Calculated properties

[r²SCAN on HSE06 geometries] 3C-SiC, Co_{Si} center, 3C polytype, charge 0, spin 1/2, about Cs symmetry, nucleus: C with 3 Si at 1.86 to 1.90 Å and 1 Co at 1.93 Å, 1.93 Å from the atom with the most spin (remark: in a test radical the isotropic part was over 25% off the all-electron value): carbon-13 contact hyperfine coupling = -7.53 MHz, anisotropic ¹³C HFC A_aniso (A∥ = A_iso + 2A_aniso) = -4.74 MHz
[HSE06] C (space group Fd-3m), As on C's site next to N on C's site, charge +1, spin 1/2, about Cs symmetry, nucleus: C with 4 C at 1.49 to 1.55 Å, 1.49 Å from the atom with the most spin: carbon-13 contact hyperfine coupling = -17.3 MHz, anisotropic ¹³C HFC A_aniso (A∥ = A_iso + 2A_aniso) = 0.73 MHz, Voronoi spin population of the atom = -0.007 electrons, s-projected spin magnetization within the atom's PAW sphere = -0.003 electrons, p-projected spin magnetization within the atom's PAW sphere = -0.016 electrons